Simulation summary

AuAgLaCa [F4̄3m] / DFT (r2SCAN) / volume-normalized absorption cross section of a small nanosphere in water (400–700 nm): 32 μm²/μm³ / volume-normalized absorption cross section of a small nanosphere in water (700–1350 nm): 9.1 μm²/μm³
SrCuP2 [Fmm2] / DFT (r2SCAN) / volume-normalized absorption cross section of a small nanosphere in water (400–700 nm): 13 μm²/μm³ / volume-normalized absorption cross section of a small nanosphere in water (700–1350 nm): 9.2 μm²/μm³
CuPtBa [P6̄m2] / DFT (r2SCAN) / volume-normalized absorption cross section of a small nanosphere in water (400–700 nm): 14 μm²/μm³ / volume-normalized absorption cross section of a small nanosphere in water (700–1350 nm): 7.1 μm²/μm³
ZnNi₂Sc₂ [C2/c] / DFT (r2SCAN) / volume-normalized absorption cross section of a small nanosphere in water (400–700 nm): 17 μm²/μm³ / volume-normalized absorption cross section of a small nanosphere in water (700–1350 nm): 5.3 μm²/μm³
Ni₂TiSi₃ [I4/mmm] / DFT (r2SCAN) / volume-normalized absorption cross section of a small nanosphere in water (400–700 nm): 11 μm²/μm³ / volume-normalized absorption cross section of a small nanosphere in water (700–1350 nm): 4.1 μm²/μm³
Ir₃Ni₂Ca [P6/mmm] / DFT (r2SCAN) / volume-normalized absorption cross section of a small nanosphere in water (400–700 nm): 9.8 μm²/μm³ / volume-normalized absorption cross section of a small nanosphere in water (700–1350 nm): 3.3 μm²/μm³
PdRuZr₄ [Cmmm] / DFT (r2SCAN) / volume-normalized absorption cross section of a small nanosphere in water (400–700 nm): 12 μm²/μm³ / volume-normalized absorption cross section of a small nanosphere in water (700–1350 nm): 4.4 μm²/μm³
ZnY₂ [Pnma] / DFT (r2SCAN) / volume-normalized absorption cross section of a small nanosphere in water (400–700 nm): 19 μm²/μm³ / volume-normalized absorption cross section of a small nanosphere in water (700–1350 nm): 4.9 μm²/μm³
ordered Hg₀.₅Cd₀.₅Se [R3m] / r²SCAN+rVV10 / volume-normalized absorption cross section of a small nanosphere in water (400–700 nm): 7.7 μm²/μm³ / volume-normalized absorption cross section of a small nanosphere in water (700–1350 nm): 2.7 μm²/μm³
NiCoTi₂ [P4/mmm] / DFT (r2SCAN) / volume-normalized absorption cross section of a small nanosphere in water (400–700 nm): 9.4 μm²/μm³ / volume-normalized absorption cross section of a small nanosphere in water (700–1350 nm): 7.9 μm²/μm³
MnRhIr2 [P4/mmm] / DFT (r2SCAN) / volume-normalized absorption cross section of a small nanosphere in water (400–700 nm): 8.4 μm²/μm³ / volume-normalized absorption cross section of a small nanosphere in water (700–1350 nm): 2.4 μm²/μm³
MoTi₃C₃ [Cmcm] / DFT (r2SCAN) / volume-normalized absorption cross section of a small nanosphere in water (400–700 nm): 12 μm²/μm³ / volume-normalized absorption cross section of a small nanosphere in water (700–1350 nm): 5.4 μm²/μm³
Cu₂Pd₉Sb [P4/mmm] / DFT (r2SCAN) / volume-normalized absorption cross section of a small nanosphere in water (400–700 nm): 17 μm²/μm³ / volume-normalized absorption cross section of a small nanosphere in water (700–1350 nm): 3.6 μm²/μm³
GaPtNi [P6₃/mmc] / DFT (r2SCAN) / volume-normalized absorption cross section of a small nanosphere in water (400–700 nm): 19 μm²/μm³ / volume-normalized absorption cross section of a small nanosphere in water (700–1350 nm): 4.6 μm²/μm³
Sb3Te2S2 [C2/m] / r²SCAN+rVV10 / volume-normalized absorption cross section of a small nanosphere in water (400–700 nm): 12 μm²/μm³ / volume-normalized absorption cross section of a small nanosphere in water (700–1350 nm): 3.6 μm²/μm³
Ca3Pt2Zn4 [C2/m] / DFT (r2SCAN) / volume-normalized absorption cross section of a small nanosphere in water (400–700 nm): 25 μm²/μm³ / volume-normalized absorption cross section of a small nanosphere in water (700–1350 nm): 6.1 μm²/μm³
GaZn₃Au₄Sr₂ [P4̄m2] / DFT (r2SCAN) / volume-normalized absorption cross section of a small nanosphere in water (400–700 nm): 20 μm²/μm³ / volume-normalized absorption cross section of a small nanosphere in water (700–1350 nm): 3.9 μm²/μm³
Ga₈PdZr₂ [P4/mmm] / DFT (r2SCAN) / volume-normalized absorption cross section of a small nanosphere in water (400–700 nm): 13 μm²/μm³ / volume-normalized absorption cross section of a small nanosphere in water (700–1350 nm): 3.9 μm²/μm³
GaTi₂Si [P2₁/m] / DFT (r2SCAN) / volume-normalized absorption cross section of a small nanosphere in water (400–700 nm): 15 μm²/μm³ / volume-normalized absorption cross section of a small nanosphere in water (700–1350 nm): 5.5 μm²/μm³
ZnNb₃Ta₄ [P4/mmm] / DFT (r2SCAN) / volume-normalized absorption cross section of a small nanosphere in water (400–700 nm): 15 μm²/μm³ / volume-normalized absorption cross section of a small nanosphere in water (700–1350 nm): 4.1 μm²/μm³
GaIrTiSc [P4mm] / DFT (r2SCAN) / volume-normalized absorption cross section of a small nanosphere in water (400–700 nm): 13 μm²/μm³ / volume-normalized absorption cross section of a small nanosphere in water (700–1350 nm): 4.8 μm²/μm³
Pd₅TiSc₂ [Pbam] / DFT (r2SCAN) / volume-normalized absorption cross section of a small nanosphere in water (400–700 nm): 15 μm²/μm³ / volume-normalized absorption cross section of a small nanosphere in water (700–1350 nm): 6.8 μm²/μm³
AgCa₂ [Pnma] / DFT (r2SCAN) / volume-normalized absorption cross section of a small nanosphere in water (400–700 nm): 68 μm²/μm³ / volume-normalized absorption cross section of a small nanosphere in water (700–1350 nm): 4.7 μm²/μm³
Ba₂SbO₂Se₂ [I4/mmm] / DFT (r2SCAN) / volume-normalized absorption cross section of a small nanosphere in water (400–700 nm): 5.0 μm²/μm³ / volume-normalized absorption cross section of a small nanosphere in water (700–1350 nm): 2.4 μm²/μm³